Simulation summary

NaHgVO4 (space group Cmcm) by r2SCAN -> B0 59 GPa